{"formula": "InGaZnO4 in the amorphous state", "case": "O atom (bonded to 1 In, 1 Ga and 2 Zn; 2.66 Å from the defect) at interstitial H (charge +1; as a hydroxyl; nearest metals In at 2.5 Å, Ga at 2.5 Å, Zn at 2.5 Å, In at 2.5 Å and In at 3.0 Å)", "xc": "r2SCAN meta-GGA", "remark": "such values missed their lab check; a learned potential made the glass", "quadrupole coupling C_Q of ¹⁷O [MHz]": -2.02, "field-gradient asymmetry η": 0.24}